| Compound | Space group | System | Functional | Partial charge on niobium from Bader analysis [e] | Local magnetic moment on Nb [μ_B] | Relaxation volume [Å^3] | Shortest niobium-rhodium distance [Å] | Shortest niobium-silicon distance [Å] |
|---|---|---|---|---|---|---|---|---|
| orthorhombic RhSi | Pnma, orthorhombic | Nb dopant on a Si site | DFT (r2SCAN) | 1.48 | 0 | 8.7 | 2.46 | 2.77 |